Simulation summary

P (Cmce), black-phosphorus-type structure, axes a < c < b, in tension along [100], other stresses relaxed | r²SCAN+rVV10 | length of the most stretched P–P bond at 12.5% tensile strain: 2.329 Å | length of the most stretched P–P bond at 15% tensile strain: 2.351 Å | length of the most stretched P–P bond at 17.5% tensile strain: 2.374 Å | length of the most stretched P–P bond at 20% tensile strain: 2.398 Å